| compound | symmetry | theory | remark | net magnetic moment [μB per atom] |
|---|---|---|---|---|
| Al3 Os1 Re4 | No. 123 | r2SCAN | - | 0.00 |
| P2 Po1 S5 Sr2 | No. 2 | r2SCAN | - | 0.00 |
| Ac3 Eu1 O4 S2 | No. 156 | r2SCAN | the magnetic order is undecided | 0.60 |
| Br6 Mn1 Tc1 | No. 148 | r2SCAN+U+rVV10 | - | 0.25 |
| Al1 F5 Pb1 | No. 12 | r2SCAN+rVV10 | - | 0.00 |
| Ba1 Cu2 Mn2 S4 | No. 10 | r2SCAN | - | 0.00 |
| Hg2 O6 Rh1 Ta1 | No. 146 | r2SCAN | - | 0.00 |
| As1 Co1 Zn1 | No. 129 | r2SCAN | the magnetic order is undecided | 0.00 |